- AgBaGdTe3 in #63: DFT (r2SCAN) formation energy -1.49 eV/atom
- SrVI6 in #146: r2SCAN+rVV10 formation energy -0.97 eV/atom